Within r2SCAN+rVV10, BiLaS3 (P2_1/m) is found to have an average Bader volume of La of 20.9 Å^3, an average Bader volume of Bi of 22.4 Å^3 and an average Bader volume of S of 28.5 Å^3. Within DFT (r2SCAN), Mn2Ta9S6 (P-62m) is found to have an electronic DOS at the Fermi energy of 0.52 per eV per atom. 10H-ZnS (P6_3mc) was studied in DFT (r2SCAN), where its density-of-states mass of conduction electrons equals 0.20 m0, its effective density of states at the conduction band edge at 300 K equals 2.2e+18 cm^-3, its gap to the next-higher conduction band equals 0.22 eV, its hole effective mass mh* equals 1.2 m0, its hole density-of-states effective mass equals 1.9 m0 and its VB effective density of states at 300 K equals 6.7e+19 cm^-3. In experiments on ZnS (phase not stated), the hole mass is 0.59 m_e. Ti3GeC (Cmcm) was studied in DFT (r2SCAN), where its electronic DOS at the Fermi energy equals 0.61 per eV per atom. Within r2SCAN+rVV10, C11H6AgNO4 (P-1) is found to have a ΔHf of -0.30 eV/atom. Within DFT (r2SCAN), Cu2Sc3Y2 (C2/m) is found to have a plasma energy ħω_p of 1.91 eV, a Fermi-surface rms average of vF of 2.21 ×10⁵ m/s, a λ × ρ0 of 33.0 ×10⁻¹⁶ Ω m², a lowest plasma frequency ωp of 1.23 eV, a highest plasma frequency ωp in any direction of 2.62 eV and a ρλ product along the best axis of 20.0 ×10⁻¹⁶ Ω m². Within DFT (r2SCAN), Y2Ni6Ga (C2/m) is found to have a cell volume per atom of 14.4 Å³/atom. CrRbCs2O4 (C2) was studied in r2SCAN+U, where its ΔHf equals -1.94 eV/atom. Hg2Rb3Br7 (Cmmm) was studied in r2SCAN+rVV10, where its calculated min. direct gap equals 1.10 eV and its calculated SOC-corrected band gap equals 0.19 eV. PaBi2Rb3O9 (P-3m1) was studied in r2SCAN shifted to the HSE06 gap, where its calculated absorption onset energy minus bandgap equals 0.05 eV, its direct absorption onset at α = 10 μm⁻¹ equals 2.33 eV, its coefficient of direct absorption for 589 nm light equals 7.6 per μm and its ideal solar conversion efficiency of a 0.5 micron thick PV cell without phonon-assisted absorption equals 28.8 %. Within DFT (r2SCAN), In4AuPdBa2 (Amm2) is found to have a ΔHf of -0.66 eV/atom. Within r2SCAN+rVV10, C12H14O6 (C222_1) is found to have a cell volume per atom of 8.7 Å³/atom. La4O4Te3 (Amm2) was studied in r2SCAN shifted to the HSE06 gap, where its refractive index n along [100] at λ = 589 nm equals 2.82, its index of refraction along b at a wavelength of 589 nm equals 2.66 and its n (E ∥ c, λ = 589 nm) equals 2.60. Within r2SCAN+U, PuNiNa2O6 (P2_1/c) is found to have a 2p orbital population per O atom (occupied states) of 4.7 and an occupied O 2p band center relative to the valence band maximum of -2.55 eV. NpY3Cs4Te8 (R-3m) was studied in r2SCAN+rVV10, where its size of the spin moment per neptunium atom with spin-orbit interaction included equals 3.69 μ_B and its total spin moment M_spin with spin–orbit coupling (SOC) equals 3.88 μB per formula unit. Within r2SCAN+rVV10, La6P2NTe3 (C2/m) is found to have an average partial charge on lanthanum by Bader partitioning of 1.58 e, an average partial charge on phosphorus by Bader partitioning of -1.86 e, an average partial charge on nitrogen by Bader partitioning of -1.88 e and an average partial charge on tellurium by Bader partitioning of -1.30 e.